{"compound": "single Al adatom on the W(100) surface", "method": "r²SCAN+rVV10", "remark": "this method missed its lab check on metal adatoms; the program warned about an electronic state; the slab's magnetism may be an artefact", "adatom binding energy relative to the free atom (negative = bound) [eV]": -5.253}
{"compound": "single S adatom on clean NiSi(010) (Pnma setting with b as the shortest axis)", "method": "rev-vdW-DF2", "remark": "not checked against measurements; probably depends on the cell's size; the thin slab distorts; the surface is metastable, as it has a lower form", "adatom binding energy relative to the free atom (negative = bound) [eV]": -5.117}
{"compound": "Co on Ir(111)-supported pseudomorphic bilayer Cu (one adatom)", "method": "r²SCAN+rVV10", "remark": "this method missed its lab check on metal adatoms; the added element's arrangement is assumed", "adatom binding energy relative to the free atom (negative = bound) [eV]": -3.186}
{"compound": "single W adatom on the Cu_0.75Pd_0.25 top layer of Cu(100)", "method": "DFT (PBEsol)", "remark": "the same calculation in r2SCAN+rVV10 missed its lab check on metal adatoms; functionals disagree on its spin; the added element's arrangement is assumed", "adatom binding energy relative to the free atom (negative = bound) [eV]": -4.366}
{"compound": "single Nb adatom on the Ti(0001) surface", "method": "r²SCAN+rVV10", "remark": "this method missed its lab check on metal adatoms; functionals disagree on its spin", "adatom binding energy relative to the free atom (negative = bound) [eV]": -5.186}
{"compound": "single Ga adatom on monolayer MoTe2", "method": "HSE06+D3(BJ)//r²SCAN+rVV10", "remark": "the same calculation in r2SCAN+rVV10 missed its lab check on metal adatoms; D3's coefficients switch near this geometry", "adatom binding energy relative to the free atom (negative = bound) [eV]": -1.742}
{"compound": "isolated Al adatom on a 1T-SnS2 monolayer", "method": "rev-vdW-DF2", "remark": "the same calculation in r2SCAN+rVV10 missed its lab check on metal adatoms", "adatom binding energy relative to the free atom (negative = bound) [eV]": -3.841}
{"compound": "single Cr adatom on the Rh(100) surface", "method": "RPBE", "remark": "the same calculation in r2SCAN+rVV10 missed its lab check on metal adatoms; functionals disagree on its spin", "adatom binding energy relative to the free atom (negative = bound) [eV]": -3.173}
{"compound": "single Cr adatom on the Hf(0001) surface", "method": "DFT (PBEsol)", "remark": "the same calculation in r2SCAN+rVV10 missed its lab check on metal adatoms", "adatom binding energy relative to the free atom (negative = bound) [eV]": -3.209}
{"compound": "a single Ni adatom on Co(0001) under 1.5% of biaxial compression", "method": "r²SCAN+rVV10", "remark": "this method missed its lab check on metal adatoms", "adatom binding energy relative to the free atom (negative = bound) [eV]": -3.771}
{"compound": "a single Sn adatom on Nb(110)", "method": "RPBE", "remark": "the same calculation in r2SCAN+rVV10 missed its lab check on metal adatoms", "adatom binding energy relative to the free atom (negative = bound) [eV]": -3.489}
{"compound": "single In adatom on uncoated GaN(10-10)", "method": "HSE06+D3(BJ)//r²SCAN+rVV10", "remark": "the same calculation in r2SCAN+rVV10 missed its lab check on metal adatoms; D3's coefficients switch near this geometry", "adatom binding energy relative to the free atom (negative = bound) [eV]": -2.293}
{"compound": "isolated Mo adatom on Au(111) under 1.5% biaxial tensile strain", "method": "r²SCAN+rVV10", "remark": "this method missed its lab check on metal adatoms", "adatom binding energy relative to the free atom (negative = bound) [eV]": -2.605}
{"compound": "single Re atom adsorbed on graphene", "method": "rev-vdW-DF2", "remark": "the same calculation in r2SCAN+rVV10 missed its lab check on metal adatoms; functionals disagree on its spin", "adatom binding energy relative to the free atom (negative = bound) [eV]": -0.198}
{"compound": "single Ti adatom on θ-TaN(0001) carrying a complete NH layer on the next N sites", "method": "r²SCAN+rVV10", "remark": "this method missed its lab check on metal adatoms; it has partly or wholly broken a bond of the surface; the program warned about an electronic state; the slab's magnetism may be an artefact; an idealized termination", "adatom binding energy relative to the free atom (negative = bound) [eV]": -6.566}
{"compound": "one W adatom on the Mo(110) surface biaxially compressed by 3%", "method": "r²SCAN+rVV10", "remark": "this method missed its lab check on metal adatoms", "adatom binding energy relative to the free atom (negative = bound) [eV]": -6.364}